Simulation summary

gaseous Ru(Me-amd)2(CO)2 (Me-amd: N,N'-dimethylacetamidinate) was studied in PBE0-D3(BJ), where its dipole moment equals 4.41 D, its HOMO energy equals -5.48 eV, its calculated HOMO-LUMO gap equals 5.08 eV, its zero-point energy equals 737.0 kJ/mol and its standard entropy at 298 K equals 647 J/(mol K).
Within scalar-relativistic r²SCAN, an isolated pair of neutral H and Au atoms (lowest electronic state found, positive if the Au end is positive) is found to have a dipole moment (0.07 Å apart) of 0.14 D, a dipole moment (0.1 Å apart) of 0.14 D, a dipole moment (0.125 Å apart) of 0.15 D, a dipole moment (0.15 Å apart) of 0.17 D, a dipole moment (0.2 Å apart) of 0.20 D and a dipole moment (0.25 Å apart) of 0.26 D.
Within PBE0-D3(BJ), gaseous As(NiPr2)3 is found to have a dipole moment of 0.56 D, a HOMO energy of -5.22 eV, a calculated HOMO-LUMO gap of 5.00 eV, a zero-point energy of 1539.9 kJ/mol, a standard entropy at 298 K of 756 J/(mol K) and a harmonic wavenumber of the strongest infrared band of 3123 cm-1.
gaseous Mo(NH2O)(OH)Cl2 was studied in ωB97X-D3(BJ), where its dipole moment equals 5.14 D.
gaseous Ga(NH3)Cl3 (from the crystal with space group Pbca, 8 formula units per primitive cell, hypothetical packing copied from the Al analogue) was studied in rev-vdW-DF2 (remark: a free molecule has an imaginary mode), where its dipole moment equals 6.07 D, its mean Ga-Cl bond length equals 2.160 Å and its mean Ga-N bond length equals 2.079 Å.
Within ωB97M-V without VV10//ωB97X-D3(BJ), gaseous Ti(NH2)3(NMe2) (name: triamido(dimethylamido)titanium) is found to have a dipole moment of 0.41 D.
Within PBE0-D3(BJ), gaseous BiH2(CF3) is found to have a dipole moment of 2.75 D, a HOMO energy of -8.08 eV, a calculated HOMO-LUMO gap of 6.88 eV, a zero-point energy of 68.3 kJ/mol, a standard entropy at 298 K of 350 J/(mol K) and a harmonic wavenumber of the strongest infrared band of 1122 cm-1.
Within ωB97M-V without VV10//ωB97X-D3(BJ), gaseous Ru(C2Me2)(CO)3 (name: (2-butyne)tricarbonylruthenium) is found to have a dipole moment of 2.54 D.